Relaxed structures from a DFT study of these cases:
- a Si vacancy with added 3 H near the interface of Si2N2O on Si(001)
- a Si vacancy near the interface of Si2N2O on Si(001)

They can include metastable forms and reference structures, such as a clean host or a free molecule. Learned potentials proposed many of the starting structures, and made any amorphous part.

A periodic cell (H11N50O25Si160, charge +1), relaxed in r2SCAN:
246
Lattice="11.5491 0 0 0 11.5491 0 -0.0578 0.2343 28.0609" pbc="T T T"
O 7.361 7.456 0.102
N 11.329 0.239 0.175
N 3.502 3.336 0.361
Si 9.494 3.923 0.721
Si 6.54 11.486 0.674
Si 1.385 0.335 0.898
Si 5.103 3.705 0.92
Si 5.902 7.625 0.869
Si 1.367 7.768 0.912
Si 9.704 0.106 0.991
Si 10.481 7.813 0.99
Si 2.078 4.028 1.145
Si 1.903 9.811 2.037
Si 5.818 1.815 2.098
Si 9.624 5.88 2.082
Si 5.967 9.646 2.091
Si 9.529 2.073 2.249
Si 5.585 5.71 2.188
Si 9.761 9.68 2.25
Si 1.674 2.091 2.413
Si 1.921 5.985 2.374
Si 7.643 5.82 3.442
Si 3.905 9.765 3.369
Si 3.813 1.926 3.478
Si 7.625 1.998 3.582
Si 11.47 5.789 3.608
Si 7.787 9.627 3.56
Si 0.098 9.759 3.613
Si 11.362 2.055 3.74
Si 3.829 5.937 3.692
Si 7.698 0.041 4.898
Si 3.836 0.054 4.875
Si 3.837 3.888 4.864
Si 7.67 3.944 4.888
Si 7.675 7.715 4.897
Si 11.533 7.787 4.923
Si 3.872 7.91 4.908
Si 11.516 0.087 5.007
Si 11.475 3.956 5.052
Si 5.762 0.074 6.248
Si 5.747 3.948 6.244
Si 1.935 0.084 6.283
Si 9.576 0.059 6.319
Si 1.934 3.905 6.265
Si 9.534 3.943 6.331
Si 1.935 7.804 6.267
Si 5.773 7.821 6.295
Si 9.585 7.775 6.282
Si 1.931 2.005 7.642
Si 5.765 2.021 7.604
Si 1.952 5.843 7.597
Si 5.744 5.857 7.623
Si 9.568 1.998 7.658
Si 9.583 5.864 7.658
Si 1.911 9.719 7.651
Si 5.766 9.744 7.662
Si 9.547 9.7 7.676
Si 0.006 5.817 8.936
Si 3.856 2.035 8.99
Si 7.649 2.021 9.024
Si 11.526 1.992 8.964
Si 3.838 5.838 9.001
Si 7.662 5.869 9.007
Si 3.844 9.744 9.027
Si 11.514 9.674 8.972
Si 7.639 9.785 9.082
Si -0.015 3.913 10.326
Si 0.018 7.721 10.294
Si 3.847 7.775 10.32
Si 7.667 7.802 10.334
Si 11.484 11.609 10.298
Si 3.841 0.157 10.391
Si 3.846 3.924 10.4
Si 7.69 3.937 10.386
Si 7.588 0.184 10.491
Si 9.634 7.74 11.612
Si 1.853 11.645 11.635
Si 9.605 0.103 11.711
Si 1.873 3.909 11.721
Si 9.642 3.897 11.736
Si 1.932 7.747 11.669
Si 5.755 7.814 11.681
Si 5.781 3.974 11.768
Si 5.643 0.269 11.936
Si 1.914 9.715 12.944
Si 9.628 9.655 12.935
Si 9.611 5.863 13.025
Si 5.696 9.725 13.018
Si 1.793 1.963 13.058
Si 9.705 1.978 13.149
Si 1.965 5.84 13.068
Si 5.809 5.913 13.072
Si 5.756 2.291 13.428
H 3.111 1.884 13.736
Si 7.684 9.533 14.21
Si -0.01 6.025 14.347
Si 3.769 9.542 14.349
Si 0.007 9.818 14.259
Si 3.91 5.685 14.443
Si 7.828 1.951 14.542
Si 7.738 5.766 14.454
Si 0.025 1.973 14.659
Si 4.46 3.503 15.301
H 3.951 0.938 15.356
Si 7.676 11.356 15.598
Si 0.015 4.164 15.727
Si 7.64 7.718 15.725
Si -0.013 8.002 15.662
H 3.201 2.862 15.774
Si 3.791 7.65 15.753
Si 7.997 3.888 15.91
Si 11.463 11.461 15.945
Si 3.838 11.167 16.015
Si 9.575 8.21 16.926
Si 5.915 10.569 16.938
Si 6.045 3.542 17.132
Si 1.839 7.874 17.093
Si 5.692 8.093 17.055
Si 9.379 11.111 17.171
Si 1.833 11.066 17.282
Si 9.85 4.434 17.377
Si 1.385 4.756 17.477
O 9.311 1.001 18
N 1.879 9.413 18.012
N 1.583 6.334 18.1
N 9.114 9.581 18.061
N 6.145 2.109 18.215
H 10.209 3.33 18.296
O 5.343 7.214 18.43
O 1.54 3.493 18.466
Si 9.798 6.602 18.515
N 1.93 0.644 18.608
N 6.257 4.614 18.555
Si 6.191 0.424 18.727
N 8.268 7.145 19.104
Si 1.73 2.178 19.434
Si 5.508 5.915 19.403
Si 8.862 1.436 19.487
Si 6.637 3.206 19.465
Si 8.299 8.846 19.491
N 4.867 11.192 19.608
Si 3.33 0.329 19.715
N 11.005 7.063 19.724
Si 1.647 9.456 19.717
Si 1.091 6.594 19.8
N 7.525 0.441 19.881
N 8.245 3.002 19.936
H 7.909 6.67 19.929
O 6.809 9.363 19.932
N 3.376 2.04 19.951
N 4.108 5.108 19.998
O 0.07 9.678 20.047
O 10.138 1.155 20.442
N 2.1 7.92 20.386
N 2.527 10.625 20.617
Si 4.124 3.391 20.661
O 5.715 3.072 20.807
N 1.347 5.294 20.805
O 6.277 6.425 20.813
Si 10.831 8.446 20.766
Si 5.514 9.989 20.763
N 0.809 2.485 20.93
N 9.211 8.805 20.962
Si 3.016 5.451 21.26
N 4.735 8.559 21.429
Si 7.5 0.322 21.601
Si 10.844 2.061 21.594
Si 8.429 3.261 21.661
O 10.042 3.491 21.762
Si 1.353 3.879 21.812
Si 3.092 8.123 21.843
N 3.069 3.854 21.882
N 6.028 11.124 21.992
H 7.684 4.436 22.09
Si 5.917 7.412 22.094
O -0.02 8.248 22.218
Si 2.429 10.779 22.295
N 8.713 10.973 22.362
N 8.042 1.769 22.475
N 3.055 6.566 22.529
Si 8.669 9.291 22.512
O 3.616 0.2 22.703
N 7.161 8.455 22.745
O 1.074 11.418 22.848
N 2.62 9.264 23.012
Si 5.134 0.329 23.22
N 10.753 1.425 23.215
Si 9.135 0.721 23.421
N 5.17 2.042 23.38
N 0.804 4.247 23.441
H 6.051 2.532 23.459
N 5.387 6.361 23.456
H 6.771 8.758 23.639
Si 11.097 8.09 23.778
Si 0.811 1.081 23.899
O 7.953 6.051 23.853
N 10.543 6.504 23.932
N 9.716 9.12 23.944
N 2.195 2.122 23.963
Si 3.782 5.964 24.007
Si 3.871 2.602 24.308
Si 11.321 5.104 24.423
N 3.49 4.31 24.451
Si 6.535 5.957 24.608
Si 1.884 3.674 24.689
Si 2.206 9.371 24.668
Si 9.214 5.948 24.816
N 5.401 11.358 24.813
N 0.884 8.231 24.866
N 8.514 11.578 24.916
N 9.876 4.358 25.014
H 1.802 10.714 24.956
H 5.249 10.405 25.116
O 6.553 4.459 25.221
Si 9.191 10.044 25.303
N 3.219 6.795 25.409
O 0.559 0.709 25.457
O 6.438 7.109 25.763
O 3.459 9.306 25.765
N 0.69 5.526 25.863
Si 1.521 6.985 25.881
N 4.124 2.071 25.973
Si 5.413 0.969 26.077
O 8.056 9.202 26.124
N 6.855 1.956 26.152
O 8.922 6.699 26.228
N 9.791 1.749 26.328
N 1.625 3.23 26.349
O 10.402 10.497 26.299
Si 8.254 0.992 26.381
Si 9.759 3.444 26.448
Si 10.973 0.484 26.553
Si 6.871 3.625 26.603
Si 7.697 7.705 26.604
Si 3.559 7.945 26.663
Si 2.942 2.43 27.154
Si 0.798 4.423 27.264
N 8.366 3.893 27.365
N 1.998 7.66 27.401
O 5.448 11.646 27.459
O 5.776 4.249 27.574
H 10.021 8.188 27.639
N 10.784 4.001 27.695
O 4.729 8.02 27.735
O 2.414 1.008 27.796
N 8.142 0.294 28.011

A periodic cell (H11N50O25Si160, charge +1), relaxed in r2SCAN:
246
Lattice="11.5491 0 0 0 11.5491 0 -0.0578 0.2343 28.0609" pbc="T T T"
O 7.355 7.469 0.115
N 11.317 0.239 0.178
N 3.491 3.337 0.367
Si 9.482 3.916 0.716
Si 6.53 11.485 0.674
Si 1.373 0.338 0.896
Si 5.092 3.703 0.919
Si 5.89 7.628 0.87
Si 1.358 7.771 0.912
Si 9.691 0.103 0.987
Si 10.472 7.81 0.987
Si 2.066 4.028 1.143
Si 1.891 9.812 2.037
Si 5.806 1.812 2.099
Si 9.614 5.874 2.071
Si 5.955 9.645 2.093
Si 9.517 2.068 2.247
Si 5.577 5.708 2.184
Si 9.75 9.675 2.244
Si 1.665 2.091 2.412
Si 1.915 5.985 2.367
Si 7.636 5.812 3.432
Si 3.892 9.758 3.368
Si 3.802 1.918 3.476
Si 7.615 1.991 3.581
Si 11.463 5.774 3.588
Si 7.779 9.62 3.557
Si 0.084 9.748 3.607
Si 11.35 2.043 3.735
Si 3.82 5.928 3.686
Si 3.822 0.045 4.872
Si 3.827 3.88 4.859
Si 7.664 3.939 4.882
Si 7.671 7.702 4.89
Si 11.526 7.764 4.903
Si 3.861 7.898 4.903
Si 7.69 11.581 4.895
Si 11.504 0.075 5.001
Si 11.469 3.948 5.038
Si 5.752 0.058 6.239
Si 5.739 3.94 6.234
Si 1.919 0.068 6.28
Si 1.921 3.895 6.256
Si 9.531 3.937 6.319
Si 9.588 7.747 6.267
Si 1.918 7.783 6.253
Si 5.766 7.802 6.281
Si 9.567 11.594 6.317
Si 1.911 1.994 7.63
Si 5.756 2.009 7.584
Si 9.576 1.995 7.643
Si 1.934 5.828 7.592
Si 5.732 5.844 7.619
Si 1.892 9.693 7.635
Si 5.759 9.72 7.644
Si 9.582 5.844 7.662
Si 9.57 9.668 7.653
Si -0.001 5.815 8.949
Si 3.842 2.02 8.961
Si 7.647 2.007 8.991
Si 11.518 1.999 8.975
Si 3.821 5.828 8.99
Si 7.649 5.848 9.003
Si 3.826 9.698 8.994
Si 7.658 9.7 9.028
Si 11.514 9.673 8.986
Si 3.818 0.117 10.316
Si 11.526 3.916 10.348
Si 0.006 7.721 10.308
Si 3.823 7.751 10.327
Si 11.511 11.621 10.313
Si 7.7 0.11 10.366
Si 3.799 3.905 10.371
Si 7.693 3.905 10.379
Si 7.651 7.76 10.355
Si 9.622 7.724 11.63
Si 1.883 0.132 11.655
Si 5.721 3.936 11.74
Si 5.724 7.711 11.699
Si 1.916 7.765 11.688
Si 5.723 11.596 11.702
Si 9.624 11.645 11.726
Si 1.865 3.938 11.752
Si 9.623 3.897 11.758
Si 6.109 1.983 12.934
Si 9.64 9.646 12.947
Si 1.91 9.749 12.949
Si 5.717 9.646 12.999
Si 1.837 2.002 13.096
Si 5.753 5.82 13.138
Si 1.915 5.878 13.106
Si 9.589 5.859 13.058
Si 9.718 1.982 13.169
H 3.184 1.981 13.746
Si 7.691 9.52 14.211
Si 3.782 9.691 14.333
Si 0.012 9.833 14.284
Si 11.501 5.997 14.399
Si 3.835 5.825 14.512
Si 7.696 5.765 14.468
Si 7.783 1.917 14.577
Si 0.037 2.055 14.708
H 4.036 1.111 15.474
H 3.33 2.919 15.648
Si 7.67 11.328 15.613
Si 7.618 7.726 15.746
Si 3.777 7.816 15.732
Si -0.012 8.008 15.674
Si 7.826 3.897 15.924
Si 0.04 4.209 15.872
Si 11.467 11.502 15.946
Si 3.865 11.289 16.019
Si 3.785 4.202 16.241
Si 9.572 8.22 16.928
Si 5.906 10.615 16.974
Si 1.846 7.893 17.115
Si 5.673 8.14 17.076
Si 9.388 11.121 17.185
Si 5.9 3.672 17.263
Si 9.758 4.42 17.337
Si 1.837 11.107 17.291
Si 1.795 4.73 17.41
O 9.289 1.008 18.013
N 1.883 9.456 18.012
N 1.651 6.367 18.085
N 9.109 9.593 18.062
N 6.09 2.187 18.275
H 10.089 3.339 18.288
O 5.322 7.239 18.436
O 1.494 3.537 18.517
Si 9.774 6.59 18.497
N 1.934 0.681 18.613
N 6.328 4.689 18.651
Si 6.165 0.489 18.755
N 8.254 7.164 19.096
Si 1.73 2.227 19.437
Si 8.862 1.456 19.506
Si 6.654 3.254 19.529
Si 5.512 5.969 19.451
Si 8.293 8.857 19.497
N 4.854 11.219 19.622
Si 3.315 0.358 19.731
Si 1.095 6.591 19.742
N 10.997 7.055 19.696
Si 1.636 9.474 19.719
N 7.508 0.479 19.895
H 7.903 6.685 19.921
O 6.806 9.389 19.939
N 3.377 2.066 19.973
N 8.255 3.014 19.98
N 4.113 5.138 20.017
O 0.054 9.674 20.045
N 2.089 7.937 20.38
O 10.139 1.166 20.456
N 2.505 10.651 20.622
Si 4.123 3.416 20.687
N 1.339 5.323 20.804
O 6.278 6.483 20.849
Si 10.827 8.425 20.754
Si 5.509 10.015 20.769
O 5.716 3.116 20.861
N 0.813 2.496 20.952
N 9.206 8.799 20.966
Si 3.001 5.479 21.262
N 4.722 8.593 21.445
Si 7.495 0.344 21.614
Si 10.852 2.07 21.607
Si 8.441 3.273 21.699
O 10.053 3.5 21.796
Si 1.339 3.909 21.806
Si 3.072 8.142 21.838
N 3.057 3.884 21.894
N 6.026 11.143 22.002
H 7.699 4.45 22.129
Si 5.903 7.458 22.127
O -0.03 8.231 22.212
Si 2.417 10.793 22.299
N 8.716 10.987 22.357
N 8.04 1.781 22.505
N 3.048 6.59 22.536
Si 8.67 9.304 22.51
O 3.609 0.206 22.711
N 7.151 8.494 22.768
O 1.067 11.427 22.865
N 2.6 9.278 23.013
Si 5.126 0.336 23.227
N 10.751 1.431 23.232
Si 9.137 0.726 23.429
N 5.168 2.047 23.396
H 6.048 2.542 23.448
N 0.801 4.266 23.449
N 5.375 6.391 23.477
H 6.758 8.842 23.644
Si 11.091 8.09 23.771
Si 0.809 1.093 23.909
O 7.939 6.072 23.868
N 10.529 6.509 23.942
N 9.718 9.13 23.94
N 2.196 2.131 23.972
Si 3.77 5.98 24.009
Si 3.87 2.615 24.314
Si 11.311 5.111 24.431
N 3.489 4.322 24.458
Si 6.522 5.97 24.621
Si 1.884 3.684 24.683
Si 2.191 9.378 24.668
Si 9.203 5.953 24.825
N 5.387 11.358 24.821
N 0.873 8.234 24.865
N 8.508 11.572 24.919
N 9.864 4.361 25.017
H 1.784 10.716 24.975
H 5.2 10.411 25.125
O 6.544 4.465 25.224
Si 9.191 10.041 25.303
N 3.203 6.796 25.421
O 0.56 0.725 25.471
O 6.428 7.108 25.79
O 3.452 9.309 25.761
N 0.662 5.543 25.882
Si 1.505 6.993 25.886
N 4.118 2.08 25.981
Si 5.402 0.972 26.079
O 8.062 9.199 26.131
N 6.846 1.955 26.155
O 8.914 6.693 26.245
N 9.78 1.746 26.331
N 1.62 3.246 26.347
O 10.402 10.499 26.3
Si 8.244 0.987 26.378
Si 9.749 3.442 26.446
Si 10.965 0.487 26.554
Si 6.862 3.624 26.6
Si 7.694 7.706 26.615
Si 3.547 7.951 26.663
Si 2.93 2.437 27.152
Si 0.784 4.429 27.264
N 8.356 3.89 27.366
N 1.986 7.676 27.404
O 5.434 11.649 27.464
O 5.768 4.245 27.577
H 10.019 8.186 27.634
N 10.775 3.99 27.698
O 4.713 8.026 27.742
O 2.4 1.015 27.796
N 8.131 0.29 28.012

A periodic cell (H11N50O25Si160, charge +1), relaxed in r2SCAN:
246
Lattice="11.5491 0 0 0 11.5491 0 -0.0578 0.2343 28.0609" pbc="T T T"
O 7.358 7.467 0.11
N 11.32 0.236 0.174
N 3.495 3.333 0.362
Si 9.486 3.914 0.712
Si 6.534 11.483 0.668
Si 1.376 0.336 0.891
Si 5.096 3.7 0.915
Si 5.893 7.625 0.866
Si 1.362 7.768 0.908
Si 9.695 0.1 0.983
Si 10.476 7.807 0.983
Si 2.07 4.025 1.139
Si 1.895 9.809 2.033
Si 5.811 1.809 2.095
Si 9.618 5.87 2.069
Si 5.959 9.642 2.09
Si 9.521 2.065 2.243
Si 5.582 5.705 2.181
Si 9.753 9.672 2.241
Si 1.669 2.088 2.409
Si 1.919 5.981 2.363
Si 7.641 5.809 3.43
Si 3.896 9.755 3.365
Si 3.806 1.915 3.473
Si 7.62 1.988 3.579
Si 11.467 5.771 3.586
Si 7.783 9.616 3.554
Si 0.088 9.745 3.605
Si 11.354 2.04 3.733
Si 3.825 5.925 3.683
Si 3.828 0.042 4.87
Si 3.831 3.877 4.856
Si 7.669 3.936 4.881
Si 7.676 7.698 4.889
Si 11.531 7.76 4.901
Si 3.866 7.895 4.9
Si 7.696 11.578 4.893
Si 11.509 0.072 4.999
Si 11.473 3.945 5.037
Si 5.757 0.055 6.237
Si 5.743 3.937 6.232
Si 1.924 0.064 6.277
Si 1.926 3.892 6.255
Si 9.537 3.935 6.321
Si 9.594 7.742 6.268
Si 1.923 7.779 6.251
Si 5.77 7.799 6.279
Si 9.573 11.591 6.316
Si 1.917 1.99 7.628
Si 5.761 2.005 7.583
Si 9.582 1.992 7.644
Si 1.94 5.824 7.591
Si 5.737 5.84 7.617
Si 1.898 9.69 7.633
Si 5.764 9.717 7.642
Si 9.588 5.841 7.668
Si 9.575 9.664 7.652
Si 3.848 2.016 8.96
Si 7.652 2.004 8.991
Si 11.526 1.995 8.974
Si 0.009 5.811 8.954
Si 3.826 5.823 8.99
Si 7.651 5.846 9.005
Si 3.831 9.695 8.993
Si 7.662 9.697 9.027
Si 11.52 9.669 8.985
Si 3.824 0.114 10.317
Si 0.017 7.719 10.311
Si 3.83 7.747 10.326
Si 11.517 11.617 10.313
Si 7.701 0.106 10.366
Si -0.007 3.908 10.353
Si 3.808 3.9 10.372
Si 7.697 3.902 10.381
Si 7.651 7.759 10.357
Si 9.628 7.72 11.623
Si 1.889 0.123 11.656
Si 5.727 3.928 11.745
Si 5.724 7.713 11.705
Si 1.928 7.764 11.694
Si 5.728 11.594 11.706
Si 9.628 11.642 11.721
Si 1.883 3.928 11.761
Si 9.631 3.893 11.752
Si 9.644 9.642 12.938
Si 6.088 1.975 12.955
Si 5.699 9.648 13.009
Si 1.933 9.748 12.96
Si 1.848 1.986 13.106
Si 5.757 5.817 13.137
Si 1.928 5.874 13.108
Si 9.6 5.854 13.05
Si 9.721 1.98 13.163
H 3.185 1.927 13.787
Si 7.691 9.511 14.196
Si 0.017 9.827 14.271
Si 11.509 5.995 14.393
Si 3.784 9.732 14.381
Si 3.846 5.823 14.518
Si 7.707 5.758 14.458
Si 7.787 1.921 14.571
Si 0.038 2.054 14.703
Si 7.688 11.33 15.585
H 3.365 2.877 15.657
Si 7.642 7.716 15.733
Si 3.791 7.825 15.731
Si 0 8.006 15.667
Si 7.834 3.896 15.922
Si 0.046 4.207 15.867
Si 3.847 11.509 15.946
Si 11.46 11.498 15.929
Si 3.792 4.182 16.235
Si 9.586 8.216 16.922
Si 5.912 10.632 16.945
H 4.09 10.359 17.015
Si 1.855 7.902 17.11
Si 5.701 8.125 17.06
Si 9.386 11.115 17.183
Si 5.906 3.674 17.258
Si 9.766 4.417 17.333
Si 1.825 11.124 17.281
Si 1.803 4.728 17.403
O 9.295 1.004 18.007
N 1.865 9.47 18.004
N 1.658 6.368 18.075
N 9.109 9.587 18.057
N 6.1 2.193 18.272
H 10.096 3.337 18.285
O 5.334 7.239 18.427
O 1.495 3.538 18.512
Si 9.78 6.587 18.491
N 1.923 0.676 18.617
N 6.336 4.691 18.646
Si 6.161 0.5 18.744
N 8.259 7.159 19.089
Si 1.731 2.228 19.431
Si 5.518 5.97 19.444
Si 8.864 1.455 19.498
Si 6.66 3.259 19.524
Si 8.295 8.851 19.491
N 4.852 11.219 19.603
Si 3.312 0.358 19.727
Si 1.101 6.592 19.732
N 11.002 7.056 19.689
Si 1.631 9.48 19.713
N 7.508 0.478 19.883
H 7.909 6.678 19.914
O 6.807 9.39 19.924
N 3.379 2.066 19.963
N 8.26 3.014 19.976
N 4.117 5.139 20.008
O 0.051 9.678 20.049
N 2.09 7.941 20.37
O 10.14 1.165 20.45
N 2.509 10.649 20.619
Si 4.126 3.417 20.678
N 1.343 5.325 20.796
O 6.281 6.483 20.844
Si 10.828 8.423 20.751
Si 5.509 10.014 20.755
N 0.814 2.497 20.946
O 5.719 3.117 20.855
N 9.206 8.792 20.962
Si 3.004 5.478 21.254
N 4.724 8.593 21.434
Si 7.496 0.342 21.603
Si 10.854 2.068 21.602
Si 8.444 3.271 21.695
O 10.056 3.499 21.793
Si 1.341 3.91 21.798
Si 3.074 8.142 21.828
N 3.06 3.883 21.884
N 6.024 11.144 21.988
H 7.702 4.448 22.124
Si 5.904 7.458 22.121
O -0.028 8.226 22.207
Si 2.42 10.791 22.296
N 8.715 10.984 22.349
N 8.041 1.778 22.496
N 3.052 6.59 22.527
Si 8.671 9.302 22.505
O 3.611 0.206 22.707
N 7.15 8.496 22.762
O 1.069 11.425 22.86
N 2.604 9.275 23.008
Si 5.129 0.335 23.219
N 10.752 1.428 23.225
Si 9.138 0.722 23.421
N 5.17 2.046 23.389
H 6.05 2.542 23.44
N 0.804 4.267 23.443
N 5.376 6.391 23.471
H 6.753 8.849 23.634
Si 11.093 8.088 23.767
Si 0.811 1.091 23.904
O 7.941 6.072 23.863
N 10.531 6.508 23.939
N 9.72 9.129 23.934
N 2.197 2.13 23.965
Si 3.771 5.98 24.002
Si 3.872 2.613 24.307
Si 11.313 5.109 24.427
N 3.492 4.321 24.45
Si 6.524 5.97 24.615
Si 1.886 3.683 24.677
Si 2.195 9.375 24.663
Si 9.205 5.951 24.821
N 5.392 11.356 24.813
N 0.876 8.233 24.861
N 8.511 11.571 24.912
N 9.866 4.359 25.012
H 1.789 10.714 24.969
H 5.204 10.41 25.116
O 6.547 4.466 25.219
Si 9.194 10.04 25.297
N 3.204 6.795 25.414
O 0.563 0.723 25.466
O 6.429 7.109 25.784
O 3.455 9.307 25.756
N 0.665 5.541 25.878
Si 1.508 6.992 25.881
N 4.121 2.078 25.974
Si 5.406 0.97 26.072
N 6.85 1.954 26.148
O 8.065 9.197 26.127
O 8.915 6.691 26.24
N 9.783 1.744 26.326
N 1.625 3.245 26.342
O 10.405 10.497 26.294
Si 8.247 0.986 26.372
Si 9.753 3.439 26.441
Si 10.969 0.485 26.549
Si 6.865 3.623 26.595
Si 7.696 7.705 26.61
Si 3.55 7.948 26.658
Si 2.934 2.434 27.146
Si 0.788 4.426 27.259
N 8.36 3.887 27.361
N 1.988 7.673 27.4
O 5.439 11.648 27.458
O 5.771 4.242 27.572
H 10.022 8.182 27.631
N 10.779 3.987 27.693
O 4.716 8.022 27.738
O 2.402 1.013 27.79
N 8.134 0.289 28.007

A periodic cell (H11N50O25Si160, charge +1), relaxed in r2SCAN:
246
Lattice="11.5491 0 0 0 11.5491 0 -0.0578 0.2343 28.0609" pbc="T T T"
O 7.342 7.474 0.11
N 11.37 0.225 0.178
N 3.55 3.262 0.344
Si 9.531 3.937 0.743
Si 6.567 11.477 0.692
Si 1.434 0.277 0.895
Si 5.132 3.68 0.935
Si 5.873 7.613 0.867
Si 1.378 7.696 0.897
Si 9.746 0.095 1.009
Si 10.497 7.794 0.99
Si 2.134 3.968 1.146
Si 1.935 9.751 2.017
Si 5.861 1.799 2.112
Si 9.645 5.875 2.1
Si 5.977 9.629 2.091
Si 5.599 5.694 2.195
Si 9.579 2.067 2.253
Si 9.79 9.661 2.253
Si 1.724 2.035 2.412
Si 1.957 5.932 2.365
Si 7.66 5.804 3.447
Si 3.926 9.743 3.372
Si 3.857 1.904 3.491
Si 7.673 1.982 3.59
Si 11.509 5.751 3.595
Si 7.809 9.605 3.556
Si 0.136 9.723 3.602
Si 11.412 2.024 3.741
Si 3.853 5.913 3.701
Si 3.874 3.867 4.874
Si 7.704 3.929 4.894
Si 0.032 7.747 4.9
Si 7.706 7.695 4.901
Si 3.903 7.887 4.907
Si 3.869 11.577 4.883
Si 7.735 11.567 4.901
Si 0.008 0.052 5.001
Si 11.52 3.929 5.046
Si 1.967 0.057 6.29
Si 1.97 3.887 6.267
Si 5.783 3.928 6.255
Si 9.58 3.925 6.322
Si 9.643 7.737 6.256
Si 1.968 7.778 6.259
Si 5.801 7.791 6.296
Si 5.799 11.595 6.256
Si 9.619 11.576 6.318
Si 1.967 1.987 7.638
Si 5.808 1.998 7.608
Si 9.623 1.983 7.643
Si 1.99 5.825 7.596
Si 5.776 5.835 7.641
Si 1.943 9.682 7.647
Si 9.63 5.844 7.652
Si 9.612 9.648 7.652
Si 5.8 9.707 7.664
Si 0.051 5.815 8.938
Si 0.024 1.996 8.971
Si 3.887 2.015 8.984
Si 7.713 2.002 9.005
Si 3.859 5.814 9.018
Si 7.713 5.849 9.003
Si 0.011 9.656 8.985
Si 3.867 9.696 9.024
Si 7.71 9.691 9.034
Si 0.032 3.918 10.34
Si 0.038 7.708 10.314
Si 0.002 11.615 10.298
Si 3.884 0.12 10.353
Si 7.727 0.091 10.365
Si 3.865 3.893 10.41
Si 7.743 3.926 10.375
Si 3.859 7.742 10.352
Si 7.696 7.754 10.372
Si 1.925 0.107 11.669
Si 5.805 0.102 11.72
Si 5.822 3.923 11.735
Si 9.691 3.918 11.749
Si 1.937 7.741 11.705
Si 5.765 7.712 11.72
Si 9.668 7.71 11.657
Si 9.675 11.642 11.699
Si 1.913 3.923 11.787
Si 9.695 9.658 12.938
Si 1.562 1.967 13.041
Si 1.91 9.73 12.962
Si 5.742 9.678 12.976
Si 5.948 2.024 13.097
Si 9.797 1.988 13.118
Si 5.794 5.805 13.143
Si 9.651 5.846 13.103
Si 1.921 5.865 13.146
H 4.731 2.092 13.961
Si 7.731 9.55 14.166
Si 3.799 9.723 14.306
Si 0.034 9.815 14.334
Si 7.875 1.959 14.516
Si 7.736 5.741 14.492
Si -0.011 5.907 14.502
Si 3.863 5.861 14.51
Si 0.02 2.066 14.809
H 3.831 1.178 15.468
Si 7.732 11.379 15.547
Si 7.676 7.757 15.679
Si 3.791 7.864 15.717
Si 0.019 7.973 15.713
H 3.093 3.051 15.874
Si 7.903 3.863 15.961
Si 0.16 4.119 15.989
Si 3.825 11.337 15.98
Si 11.476 11.495 16.004
Si 3.805 4.293 16.274
Si 9.582 8.218 16.936
Si 5.741 8.259 16.949
Si 5.929 10.717 16.854
Si 5.907 3.648 17.21
Si 1.879 7.921 17.152
Si 9.368 11.126 17.195
Si 1.88 11.144 17.325
Si 9.84 4.385 17.378
O 9.207 1.026 18.007
N 1.898 9.498 18.062
N 9.094 9.588 18.077
N 1.701 6.44 18.156
N 5.95 2.204 18.332
Si 2.78 5.049 18.258
O 5.481 7.408 18.348
H 10.074 3.359 18.424
Si 9.758 6.573 18.496
N 6.223 4.72 18.613
Si 6.119 0.485 18.711
N 2.087 0.726 18.666
O 2.133 3.579 18.753
N 8.249 7.136 19.138
Si 5.481 6.1 19.309
Si 8.772 1.508 19.483
Si 6.493 3.319 19.543
Si 8.291 8.839 19.494
N 4.844 11.071 19.512
Si 1.948 2.215 19.611
N 3.859 5.592 19.588
N 10.964 7.093 19.707
Si 3.326 0.178 19.794
Si 1.049 6.65 19.763
Si 1.595 9.472 19.75
N 7.443 0.49 19.884
N 8.11 3.042 19.986
H 7.928 6.657 19.975
O 6.816 9.359 19.976
O 0.022 9.728 20.074
O 10.052 1.231 20.448
N 2.002 7.964 20.435
N 3.383 1.705 20.498
Si 5.48 9.962 20.713
N 2.513 10.555 20.716
N 1.36 5.34 20.75
O 6.13 6.435 20.811
Si 10.804 8.46 20.765
N 0.789 2.551 20.938
O 5.623 3.283 20.925
N 9.19 8.835 20.975
Si 3.067 5.468 21.085
N 4.684 8.593 21.445
Si 4.21 2.745 21.489
Si 7.424 0.357 21.589
Si 10.809 2.128 21.57
Si 8.357 3.297 21.685
O 9.973 3.533 21.772
N 3.09 3.929 21.78
Si 1.34 3.968 21.764
Si 3.034 8.122 21.829
N 5.914 11.176 21.93
Si 5.852 7.436 22.098
H 7.641 4.47 22.164
O 11.476 8.238 22.231
N 3.118 6.531 22.424
Si 2.334 10.712 22.381
N 8.6 10.996 22.393
N 7.936 1.8 22.508
Si 8.623 9.306 22.509
N 7.119 8.46 22.751
O 0.997 11.447 22.842
O 3.502 11.588 23.039
N 4.872 2.103 23.087
N 2.509 9.182 23.057
Si 5.056 0.268 23.202
N 10.68 1.466 23.2
H 5.791 2.543 23.225
Si 9.067 0.757 23.418
N 0.775 4.302 23.369
N 5.383 6.365 23.463
H 6.787 8.657 23.696
Si 11.048 8.092 23.783
Si 0.731 1.126 23.876
N 2.083 2.211 23.933
Si 3.771 5.968 23.938
O 7.931 6.082 23.878
N 9.683 9.148 23.942
N 10.489 6.514 23.955
Si 3.7 2.604 24.336
Si 11.256 5.09 24.34
N 3.454 4.322 24.446
Si 6.514 5.982 24.626
Si 1.797 3.822 24.74
Si 2.123 9.326 24.714
H 6.554 11.066 24.723
N 5.636 11.508 24.738
Si 9.18 5.956 24.848
N 0.806 8.173 24.91
H 1.625 10.646 24.942
N 9.845 4.362 25.013
N 8.502 11.606 24.952
O 6.551 4.484 25.245
N 3.211 6.828 25.33
Si 9.196 10.063 25.315
O 0.548 0.736 25.437
N 0.819 5.356 25.72
Si 1.526 6.912 25.831
O 6.424 7.145 25.769
O 3.34 9.332 25.841
N 4.123 1.99 25.898
Si 5.483 0.996 26.089
O 8.059 9.225 26.139
N 6.893 2.004 26.203
O 8.901 6.707 26.258
O 10.414 10.515 26.295
Si 8.288 1.026 26.433
N 9.821 1.771 26.363
N 1.657 3.156 26.369
Si 9.773 3.468 26.46
Si 10.997 0.496 26.564
Si 6.902 3.672 26.633
Si 7.682 7.729 26.618
Si 3.528 7.929 26.649
Si 2.966 2.36 27.151
Si 0.847 4.359 27.276
N 8.395 3.928 27.39
N 1.983 7.525 27.383
O 5.495 11.66 27.45
O 5.792 4.279 27.593
H 10.037 8.167 27.638
N 10.809 4.054 27.683
O 4.693 7.984 27.732
O 2.468 0.93 27.783
N 8.173 0.297 28.035
